Computed values

According to r2SCAN + Landauer transport, C_i at the asymmetric 104° (2 -3 5)/(-1 0 -1) GB in NiSi (MnP type) (147 sites prescreened with a machine-learned potential, this one at rank 18 from the most stable, 0.79 solute atoms per square nanometre) (remark: this method missed its lab check on pure metals' clean boundaries; may depend on the cell's size; may not be converged) has a segregation-induced change in GB specific resistance of 0.1 fΩ m², a resistance-area product of 2.04 fΩ m², a mean electron reflection probability for incidence from the (2 -3 5) grain of 53.3 %, a mean electron reflection probability for incidence from the (-1 0 -1) grain of 56.7 % and an area-normalised Landauer conductance, G/A of 0.2699 ×10¹⁵ S/m². According to RPBE-D3//r2SCAN+rVV10, AlMe2Cl adsorbed on bare wurtzite ZnO(10-10) (coverage 0.75 per nm², reacted: split into AlCH3Cl (on O and Zn) and CH3 (on Zn), 1 Al-C bond opened) (remark: not checked against measurements; counts from the monomer, though the vapour can be largely dimers; other products may be lower) has an adsorption energy of the reacted state relative to the gas-phase molecule (negative if exothermic) of -3.25 eV. At the rev-vdW-DF2 level, a stack of two oppositely oriented SnSe2 monolayers halfway between the AbC AcB and AbC BaC arrangements (stacking order: bottom → top, anions: uppercase, doping: symmetric dual gate, carrier temperature: 300 K, geometry: fixed) (remark: not checked against measurements) shows an electronic free energy relative to AbC AcB stacking with 3×10¹³ holes per cm² of 26.18 meV per unit cell, an electronic free energy relative to AbC AcB stacking with 1×10¹³ holes per cm² of 26.05 meV per unit cell, an electronic free energy relative to AbC AcB stacking with 0.3×10¹³ holes per cm² of 25.95 meV per unit cell, an electronic free energy relative to AbC AcB stacking with no carriers of 25.89 meV per unit cell, an electronic free energy relative to AbC AcB stacking with 0.3×10¹³ electrons per cm² of 25.34 meV per unit cell and an electronic free energy relative to AbC AcB stacking with 1×10¹³ electrons per cm² of 24.20 meV per unit cell. According to r2SCAN+rVV10, an N atom (bonded to 2 C, and to Si of the surface) of intact adsorbed pyridine on a-SiO2 (4.1 F/nm²) (coverage 0.69 × 10¹⁴ cm⁻²) (remark: one small patch, and a learned potential made the glass; the surface is metastable, as it has a lower form) has a d(N–C) of 1.34 Å, a N–Si bond length to the surface of 2.09 Å and a vertical position with respect to the top non-H surface atom prior to adsorption of 0.2 Å. At the ωB97M-V//r2SCAN+rVV10 level, F2 on the 2×1 reconstructed Si(100) surface terminated by one H per dimer atom (coverage 0.85 per nm², reacted: split into 2 × F (on Si), 1 F-F bond opened) (remark: not checked against measurements) shows an adsorption energy of the reacted state relative to the gas-phase molecule (negative if exothermic) of -8.36 eV. According to r2SCAN+rVV10, one Kr atom in a-SiBCN (8 at.% H, Si28B24N54C8H10 supercell) (at one cell's bottleneck, in a ring of 4 Si, 3 B and 7 N atoms, centred 1.6 Å from the nearest atom of the undisturbed glass, closest contact Kr to B 2.17 Å, at the transition state) (remark: the glass is a bond-switching model) has a harmonic wavenumber ν̃ of the highest-frequency guest mode in a rigid glass matrix of 290 1/cm and an ω_harm of the guest (2nd highest mode, fixed host) of 170 1/cm. At the transition-state theory on optB88-vdW//r2SCAN+rVV10 level, the reaction Ru(tmm)(CO)3 → Ru(CO)3* + tmm* (Ru(tmm)(CO)3 = tricarbonyl(trimethylenemethane)ruthenium) on bare W(110) (1.13 nm² cell, gas at 10 Pa) (remark: r2SCAN+rVV10 missed its lab check on sticking probabilities; a higher saddle may lie on the way; the adsorbed molecule has a nearly broken bond; the product can fall back, so it assumes a further step that takes 1 s; with estimated vibrations) shows a log10 of the net rate per site in s⁻¹ at 150 °C, for this reaction in the absence of competing ones of 2.8, a log10 of the net rate per site in s⁻¹ at 250 °C, for this reaction in the absence of competing ones of 2.5, a log10 of the net rate per site in s⁻¹ at 350 °C, for this reaction in the absence of competing ones of 2.1 and a log10 of the net rate per site in s⁻¹ at 450 °C, for this reaction in the absence of competing ones of 1.8. According to detailed balance with unit sticking on optB88-vdW//rev-vdW-DF2, Al(CH3)2Cl on Al/Rh-terminated RhAl(110) (remark: the same calculation in rev-vdW-DF2 missed its lab check on binding energies) has a common logarithm of the desorption rate coefficient k_des in s⁻¹ at 200 °C of 2.2, a common logarithm of the desorption rate coefficient k_des in s⁻¹ at 300 °C of 5.0 and a common logarithm of the desorption rate coefficient k_des in s⁻¹ at 400 °C of 6.8. According to ωB97M-V//r2SCAN+rVV10, the ligand transfer F* + BBr3 → Br* + BFBr2, which hands Br to a top Al atom (originally bonded to 3 O and 3 F) on fluorinated (0001)-oriented alpha-phase Al2O3, fluorine areal density 15.3×10¹⁴ cm⁻² (lateral cell area of 1.37 nm²) (remark: not checked against measurements; a surface atom is also pulled from its site; the product has a lower form) has a reaction energy from the separated reactants to the separated products of 2.04 eV and an energy of the desorbed gaseous product relative to its adsorbed state of 0.49 eV. At the ωB97M-V//ωB97X-D3(BJ) level, gaseous Hf(NMe2)(OH)2 (name: (dimethylamido)dihydroxohafnium) (remark: not checked against measurements) shows an IP_vert of 6.12 eV, an AIE of 5.93 eV, an EA_vert of 0.19 eV, an EA_adiab of 0.34 eV and an E(neutral) − E(anion) at the anion's equilibrium geometry of 0.81 eV. According to r2SCAN on r2SCAN+rVV10 geometries, a surface Mo atom (bonded to 10 Mo, and to 2 Cl of the adsorbate; 0.1 Å above the adsorbate-free surface's top heavy atom) beside reacted SiCl2 (split into Si (on Mo) and 2 × Cl (on Mo)) on pristine molybdenum (110) substrate (coverage 0.89 × 10¹⁴ cm⁻²) (remark: other products may be lower) has a Bader charge on Mo in the ground state of 0.26 e and a Bader charge of Mo with the core hole (hole charge included) of -0.16 e. According to r2SCAN-D4//ωB97X-D3(BJ), the gas-phase dissociative electron attachment e⁻ + WCpH → WCp⁻ + H (remark: not checked against measurements; a ground state's spin is unsure) has a thermochemical reaction threshold ΔE(0 K) of 2.69 eV. According to rev-vdW-DF2, CH4/β-Mo2N(001) (mixed Mo/N termination) (remark: this method missed its lab check) has an adsorption energy E_ads (negative = bound) of -0.21 eV. According to r2SCAN-D4//ωB97X-D3(BJ), the reaction GeClI3(g) + e⁻ → GeClI2⁻(g) + I(g) (remark: not checked against measurements) has a thermochemical reaction threshold ΔE(0 K) of -1.42 eV. At the PBE0-D3(BJ)//ωB97X-D3(BJ) level, dissociative ionization of gas-phase RuO2Br by electron impact to give RuO2⁺ + Br + 2e⁻ (remark: not checked against measurements) shows a thermochemical reaction threshold ΔE(0 K) of 12.77 eV. According to r2SCAN+rVV10//rev-vdW-DF2, the reaction Ta(NH2)F4* → Ta(HF)(NH)F3* on N-terminated ε-TaN(10-11) (remark: this method puts whole depositions too far uphill) has a reaction energy for separately adsorbed reactants and products of 0.89 eV. According to r2SCAN+rVV10//rev-vdW-DF2, the reaction Ru(CH3C(O)CHC(CH2)O)(acac)* → Ru(acac)* + CH3C(O)CHC(CH2)O* on Ru(10-11) (acac: acetylacetonate) (remark: the same calculation in rev-vdW-DF2 missed its lab check) has an activation energy from the adsorbed reactant of 1.60 eV. According to B3LYP-D4/C-PCM, the second transition state in the aqueous cleavage of the Si-C bond of Si(OH)3-CH2SiH3 (a cluster model of SiC or SiCO) by HF2⁻ (3 further explicit waters, etchant at 1 mol/L, associative path; at this point: Si-C breaks and 3 H transfers) has a d(Si–C) for the bond to the leaving group of 2.801 Å and an absolute value of the imaginary frequency of 302 1/cm. At the LAK level, O interstitial in a stack of monoclinic HfO2(001) between two TiN(111) electrodes (located in the electrode at a distance of 3.5 Å from interface #1, areal concentration 6.3×10¹³ cm⁻²) (remark: one site in one model; the defect moves or rebonds away from this site; only metastable here; only its sign was checked against measurements) shows a change in the barrier to electrons at the gate electrode (positive when the effective work function goes up) of 0.01 eV. At the RPBE//r2SCAN+rVV10 level, the reaction HF(g) → F(surface) + 1/2 H2(g) on TiN(111), with a full layer of O in the places of the next N, after adsorbing 19.4 F per nm² (lateral cell area of 0.93 nm²) (remark: not checked against measurements; a rebuilt layer, which a real surface needn't reach) shows a mean reaction energy between zero coverage and this coverage of -0.53 eV. At the r2SCAN level, interstitial F in a stack of monoclinic HfO2(001) between Ti3AlC(001) electrodes (4.1 Å inside the electrode from interface 1, 7.5×10¹³ per cm²) (remark: one site in one model; not checked against measurements) shows a formation energy at the Fermi energy of the electrode, using the F2 molecule as the chemical potential reference of -2.46 eV. According to DD-PBE0 on r2SCAN+rVV10 geometries, anatase TiO2 with 5 Ti replaced by Hf in a supercell of 8 formula units (space group P2, single quasi-random configuration, relaxed stress-free cell) (remark: not checked against measurements) has a theoretical bandgap of 4.81 eV. According to DD-PBE0 on HSE06 geometries, N replacing O in hexagonal lanthanum sesquioxide (space group P-3m1) (charge 0, spin 1/2, on the O site with 6 La at a mean 2.73 Å, about D3d symmetry, nucleus: La with 6 O at 2.35 to 2.73 Å and 1 N at 2.76 Å, 2.76 Å from the atom with the most spin, mean of 6 alike) has a net unpaired spin inside the atomic Voronoi polyhedron of 0.006 electrons. At the RPBE//rev-vdW-DF2 level, the reaction SiCl3N(C(CH3)(NCH3))(CH3)* → SiCl2N(C(CH3)(NCH3))(CH3)* + Cl* on Ni-terminated δ-Ni2Si(100) (axes b < a < c) (remark: a lower, chelated state may have been missed; DFT didn't follow the whole path; the reactant is unbound in this method, so this means little) shows an activation energy from the adsorbed reactant of 0.74 eV. At the optB88-vdW//rev-vdW-DF2 level, loss of one H from AlH2(N(CH3)2)* to form AlH(N(CH3)2)* and H* on mixed Al/Ir-terminated IrAl(110) (remark: this method puts whole depositions too far uphill; a bond is so stretched that an adsorbate may be little more than its pieces) shows a reaction energy for separately adsorbed reactants and products of -0.22 eV. According to harmonic transition-state theory on rev-vdW-DF2, the reaction cyclo[CH2CH2CH2CH2CH2CH]* → cyclo[CH2CH2CH2CH2CHCH]* + H* on Al-terminated RuAl(100) (remark: this method missed its lab check on barriers) has a base-10 logarithm of the forward reaction rate constant in s⁻¹ at 200 °C of 2.0, a base-10 logarithm of the forward reaction rate constant in s⁻¹ at 300 °C of 4.0, a base-10 logarithm of the forward reaction rate constant in s⁻¹ at 400 °C of 5.4 and a log10 of the reverse reaction rate per site in s⁻¹ at unit coverages and 300 °C of 7.6. According to ωB97M-V//ωB97X-D3(BJ), the gas-phase dissociation SnCl2(OH)⁺ → SnCl(OH) + Cl⁺ (remark: not checked against measurements) has a ΔE of dissociation at 0 K of 6.27 eV. According to PBEsol (partly with r2SCAN force constants) + T-matrix and Boltzmann transport, P on Al's site in zinc-blende AlAs (space group F-43m) (charge +2, no free-carrier scattering, 1e20 defects/cm³) (remark: the same calculation in r2SCAN missed its lab check on dopants that give free carriers; the defect's scattering is probably a little low) has a LTC at 300 K with a 20 nm boundary MFP of 6.56 W/(m·K), a LTC at 300 K with a 100 nm boundary MFP of 14.7 W/(m·K) and a LTC at 300 K with a 1000 nm boundary MFP of 30.0 W/(m·K). According to ωB97X-D3(BJ), gaseous RhOI (name: iodooxorhodium) has a Hirshfeld charge q(Rh) of 0.44 e, a Hirshfeld charge q(O) of -0.25 e, a Hirshfeld charge q(I) of -0.20 e, a Hirshfeld atomic spin population of rhodium of 1.25, a Hirshfeld atomic spin population of oxygen of 0.72 and a Hirshfeld atomic spin population of iodine of 0.03. At the r2SCAN+rVV10 level, the reaction Si-Si + H2O → Si-OH + H-Si of one molecule with one Si-Si bond in amorphous hydrogenated silicon with 10 at.% hydrogen content (simulated as H12Si108) (at one 2.35 Å bond picked as typical, with the attacked Si bonded to 4 Si, and the leaving Si to 4 Si at angles of 98°, 100° and 102° to the bond, at the transition state) (remark: a learned potential made the glass; other bonds change too; the highest of 3 saddles) shows a Bader atomic charge Q of the attacked silicon centre of 0.09 e, an atoms-in-molecules (AIM) net charge of the leaving silicon of 0.13 e, a QTAIM charge of the molecule's O atom of -1.36 e and a Bader charge q(H) of the transferred atom of -0.34 e. According to a mean-field microkinetic model on rev-vdW-DF2 (worse than guessing on published processes), thermally activated ALD of IrSi using IrCl3/Si3H8 cycles on IrSi(011) terminated by silicon (cell edges b < a < c) (doses: 10 Pa for 2 s then 100 Pa for 10 s, with 5 s purges) (remark: this model missed its lab check; growth from the precursor alone may be false; some by-products' volatility is assumed; saturation is unsure, as dense layers rebuild the surface; unlimited, CVD-like growth from an endless supply of gas, off the film's composition; growth may be false, as a reactant would probably just condense) has a net per-cycle Ir growth at 400 °C of 4200 atoms/nm² and a net per-cycle Si growth at 400 °C of 7000 atoms/nm². At the r2SCAN on HSE06 geometries level, a C antisite on the Si site adjacent to the Si vacancy in 4H-carborundum (space group P6_3mc) (4H polytype, charge -3, spin 1/2, on the hexagonal site of Si and the quasi-cubic site of Si, about Cs symmetry, nucleus: C with 4 Si at 1.87 to 1.91 Å, 2.91 Å from the atom with the most spin, mean of 2 alike) shows a net unpaired spin inside the atomic Voronoi polyhedron of 0.033 electrons.